According to r2SCAN meta-GGA, tetragonal TiRh in P4/mmm has a unit cell dimension a of 2.945 Å and a c-axis lattice parameter of 3.395 Å. When it is measured, a = 2.95, c = 3.36 Å (tetragonally distorted CsCl type).
At the r²SCAN+D4 level, monoclinic Tl₂TeI₆ in P2₁/c shows a formation energy from the elements of -0.4 eV per atom.